Calculated properties

rev-vdW-DF2 predicts that the reaction RuO(acac)* → Ru(acac)* + O* on Ru(0001) (acac: acetylacetonate) (remark: this method missed its lab check) has an activation energy from the adsorbed reactant of 0.53 eV.